Task: estimate the rVV10 result for Ge-site Mo in GeBi$_{4}$Te$_{7}$ in #164 (1 out of 4) (remark: doubtful: the moment doesn't fit the electron count, so bands are partly filled on this k-mesh).
Answer: cell spin magnetic moment 3.725 μB and largest atomic spin magnetic moment 2.466 μB